Simulation summary

1. IrBe2 in I4/mmm: r2SCAN energy above the lowest-energy combination of other phases 46 meV atom⁻¹, DOS at EF 0.19 per eV per atom
2. LaSc2O4 in Cmcm: r2SCAN energy above the lowest-energy combination of other phases 71 meV atom⁻¹, DOS at EF 0.20 per eV per atom
3. LuHf3C4 in Cmmm: r2SCAN energy above the lowest-energy combination of other phases 52 meV atom⁻¹, DOS at EF 0.26 per eV per atom
4. BaTeF6 in P-1: r2SCAN+rVV10 energy above the lowest-energy combination of other phases 18 meV atom⁻¹
5. K8TaMo7O24 in P4/mmm: r2SCAN energy above the lowest-energy combination of other phases 6 meV atom⁻¹, DOS at EF 0.22 per eV per atom
6. MgZnSi2P4 in Pc: r2SCAN+rVV10 energy above the lowest-energy combination of other phases 20 meV atom⁻¹
7. CaBiFeTiO6 in R3: r2SCAN+U (remark: with spin-orbit coupling) energy above the lowest-energy combination of other phases 42 meV atom⁻¹
8. Au3Ge2Si3P6 in I-43m: r2SCAN (remark: with spin-orbit coupling) energy above the lowest-energy combination of other phases 41 meV atom⁻¹